First-principles data

With r²SCAN, we obtain for an O atom (bonded to 1 In, 1 Ga and 1 Zn; 3.33 Å from the defect) at interstitial H (charge -1; as H on metal; nearest metals Ga at 1.6 Å, Zn at 3.1 Å, Zn at 3.2 Å, Ga at 3.2 Å and Zn at 3.3 Å) in low-density a-InGaZnO4 (ρ = 5.24 g/cm³) (remark: not checked against measurements; a learned potential made the glass; usually not the lowest form at this charge; without the cell's charged background, about 0.2 eV higher per unit of positive charge; with the core hole its sign may differ) an initial-state O 1s binding-energy shift (relative to its element's mean in the defect-free film) of -0.61 eV and an initial-state O 1s binding-energy shift (relative to the same atom without the defect) of -0.05 eV.